O_i point defect near the interface of a-HfO$_{2}$ on a-InGaZnO$_{4}$ (1.8 Å into the amorphous HfO2 from interface 1, bonded to 3 Hf at charge +2, bonded to 1 Ga + 2 Hf + 1 In at charge -2) was studied in HSE (remark: one site in one model; a metastable level; the defect moves or rebonds away from this site; this method missed its lab check; includes rebonding), where its vertical defect level above the valence band edge of amorphous InGaZnO$_{4}$, charge state +1 to 0 equals 2.55 eV, its E(q = 0, geometry of q = +1) − E(q = 0, relaxed geometry) equals 1.43 eV and its mass-weighted distortion ΔQ (+1/0) equals 15.0 amu^½ Å.